SCAN+rVV10 gives a Si-on-Sn substitution (Si_Sn) (site 2 of 4) in Ge1 S4 Se6 Sn4 in P3m1 (substituted fraction x = 1/12) (remark: doubtful: it includes the strain energy of another functional's geometry) a substitution energy E_sub of -0.03 eV.

LDA predicts that the (10-10) surface of NiCu in P63/mmc (6.4 Å film) has a N(E) within ~0.2 eV of EF of 1.073 states/eV per atom, a spin polarization around the Fermi energy of -51.58 % and a max. atomic spin moment ms of 0.469 μB.

AM05 predicts that pyrite-type PdSe₂ (remark: doubtful: it includes the strain energy of another functional's geometry) has a formation energy per atom of -0.27 eV per atom.

mBEEF gives a Se-on-Ag substitution (Se_Ag) in chalcopyrite AgGaS₂ (substituted fraction x = 1/8) a total spin magnetic moment of the cell of 0.999 μB and a max. atomic spin moment ms of 0.436 μB.

HSE06 gives a neutral Al vacancy in TaCuAl2 in P4/mmm (32-atom cell) a N(E) within ~0.4 eV of EF of 0.254 states/eV per atom.

r2SCAN+D3(BJ) gives an isolated sheet of Bi1 Cu1 P2 Se6 in R3̄ (2L) an ionisation energy of 5.64 eV.

SOGGA predicts that Al8 Ni1 Ta2 Ti1 in Fmmm (remark: doubtful: it includes the strain energy of another functional's geometry) has a formation energy per atom of -0.24 eV per atom.

PBEsol gives Bi1 Mg8 in I4/mmm (remark: without LO-TO splitting) a highest Γ-point phonon frequency of 227 cm⁻¹.